DFT results

Calculations on the dissociation of adsorbed CH3CH(CH3)OH into adsorbed CH3C(CH3)OH and H on CO-precovered Ru(0001) (9.8 CO per nm²) (cell cross-section 1.02 nm^2) with harmonic transition-state theory on r²SCAN+rVV10//rev-vdW-DF2 (remark: the same calculation in rev-vdW-DF2 missed its lab check on clean surfaces' barriers; the barrier may be too high, as the path starts above the reactants' lowest state; the barrier may be too low, as DFT didn't follow the whole path; any barrier to entering the layer is left out; may be too fast, as any rise to the separated fragments isn't counted) yield a log10 of the probability of reaction per impinging gas molecule at 300 °C, provided the layer does not block it of -3.1.
Calculations on the reaction MoOCl4* → MoCl4* + O* on Mo(321) precovered with 7.2 CO per nm² (1.11 nm² cell) with harmonic transition-state theory on RPBE//rev-vdW-DF2 (remark: the saddle has no imaginary mode on a rigid slab; the layer rearranges into a higher form than its reference, and a lower one may exist; any barrier to entering the layer is left out; may be too fast, as any rise to the separated fragments isn't counted; further bonds break past the saddle) yield a log10 of the probability of reaction per impinging gas molecule at 300 °C, provided the layer does not block it of 0.0.